Simulation summary

(-111) surface of monoclinic ZrO2, bare at first, after ligand exchange of 6.8 O per nm² at a ratio of 2 Br per O, periodic surface cell, 1.33 nm² in area | r²SCAN+rVV10 (remark: a rebuilt layer, which a real surface needn't reach) | valence band edge of the slab, referenced to the vacuum level: -7.21 eV | vacuum-aligned CBM energy of the slab: -4.34 eV
two-atom system of uncharged Kr and Tl in free space, lowest-lying state found, measured from the free-atom dissociation limit | scalar-relativistic MP2 (remark: not checked against measurements) | pair interaction energy at an interatomic distance of 0.5 Å: 3456.2 eV | pair interaction energy at an interatomic distance of 0.6 Å: 1869.7 eV | pair interaction energy at an interatomic distance of 0.7 Å: 1096.8 eV | pair interaction energy at an interatomic distance of 0.8 Å: 669.6 eV | pair interaction energy at an interatomic distance of 0.9 Å: 414.9 eV | pair interaction energy at an interatomic distance of 1 Å: 262.2 eV
a-InGaZnO (In:Ga:Zn = 1:1:4), Ga atom (bonded to 4 O at 1.82 to 1.88 Å) (the lower in coupling of 2 such), sample 4, generated by quenching, no defect introduced | r2SCAN meta-GGA (remark: such values missed their lab check; a learned potential made the glass) | C_Q (e²qQ/h) of ⁷¹Ga: 8.7 MHz | electric-field-gradient (EFG) asymmetry η: 0.08
H-terminated Si(100)-(2×1) (one H per dimer atom), ordered monolayer of the alkene C13H27N (Si-H* + R-CH=CH2 → Si-CH2CH2R*, R = 11-aminoundecyl), areal density 3.38 nm⁻², 2-molecule supercell | rev-vdW-DF2 (remark: not checked against measurements) | per-molecule reaction energy ΔEr (from the uncoated surface and gaseous reactant, ΔEr < 0 favorable): -2.44 eV | reaction energy per unit area relative to the uncoated surface and gas-phase molecules (negative = favorable): -8.3 eV/nm²